Calculated properties

## InGa2AlSb4 [I-4], +3% uniaxial strain along [110]
PET-MAD-S 1.6 (machine-learned potential) results
remark: without LO-TO splitting
top optical phonon: 296 cm⁻¹

## CrCoGe [P6_3/mmc]
HISS results
remark: doubtful: it relaxed to a cell whose proportions differ from the given one's by over 8%; without LO-TO splitting
top optical phonon: 310 cm⁻¹